Computed values

Cd2Zn2S3Se (space group Amm2), In_Zn center, 1 out of 8 by SG4 (remark: doubtful: it includes the strain energy of another functional's geometry) -> substitution energy E_sub 1.25 eV
lanthanum fluoride (space group P-3c1), O_F center (next to 6 F and 3 La), 1 out of 54 by DFT (PBEsol) -> substitution energy E_sub 4.17 eV
Ca3RhZn3 (space group P-1), La_Ca center (8-fold site), 1 out of 12 by DFT (PBEsol) -> substitution energy E_sub -0.34 eV
Y2CdSe4 (space group I4_1/amd), S_Se center, 1 out of 16 by hybrid DFT (HSE06) (remark: doubtful: it includes the strain energy of another functional's geometry) -> substitution energy E_sub -0.16 eV
zinc aluminate spinel, Se_O center, 1 out of 16 by DFT (PBEsol) -> substitution energy E_sub 6.16 eV
Sc4As3Te (space group P63/mmc), P substituting for As (site 1 of 2), 1 in 18 by DFT (PBEsol) -> substitution energy E_sub -0.27 eV
NiAl3 (space group Pnma), As substituting for Al (3-fold site), 1 in 24 by PET-OMat-S (machine-learned potential) -> substitution energy E_sub 0.71 eV
Ag2HgGeS3Te (space group Cm), Bi substituting for Te, 1 in 4 by MACE-MPA-0 (machine-learned potential) -> substitution energy E_sub 0.74 eV
Ta2Co (space group I4/mcm), Ga_Ta center, 1 out of 16 by DFT (r2SCAN) -> substitution energy E_sub 0.48 eV
Ti4IrAu (space group P4/mmm), Cu substituting for Ir, 1 in 4 by PET-MAD-S 1.6 (machine-learned potential) -> substitution energy E_sub 1.84 eV
FeAl3Si2 (space group Pbcn), As_Si center, 1 out of 8 by hybrid DFT (HSE06) -> substitution energy E_sub -0.12 eV
Mg2PN3 (space group Cmc21), Se substituting for P, 1 in 6 by PET-OMat-S (machine-learned potential) -> substitution energy E_sub 6.09 eV